Calculated properties

According to DFT-LDA, Hg2CdSeTe2 (space group No. 156) has a volume per atom of 31.2 Å3/atom.
According to EAM (force field), CuAg5 (space group No. 65) (-3% biaxial strain in the (001) plane) has a volume per atom of 16.0 Å3/atom.
According to r2SCAN meta-GGA, In2Ga3As4Sb (space group No. 119) (+1% uniaxial strain along [100]) has a volume per atom of 26.3 Å3/atom.
At the r²SCAN+rVV10 level, SrPbZr3O8 (space group No. 8) shows a heat of formation of -3.27 eV/atom.